GGA-PBEsol gives Co4NiAg3 [Pmm2] a N(E) within ~0.4 eV of EF of 1.123 states/eV per atom, a spin polarisation of the electronic states near the Fermi level of -71.57 % and a highest spin magnetic moment among all atomic sites of 1.787 Bohr magnetons. HSE06 hybrid DFT gives hexagonal Mg3Ga(11-20) surface [P-6m2, #187] (9.5 Å thick) a calculated band gap of 0.00 eV. HSE06 hybrid DFT predicts that hexagonal Mg3NiIn3Ge2(10-10) surface [P-62m, #189] (6.3 Å thick) has a calculated band gap of 0.00 eV. HSE06 hybrid DFT predicts that Zn substituting for Ru in RuB [P-6m2] (12.5% Zn) has a N(E) within ~0.4 eV of EF of 0.171 states/eV per atom.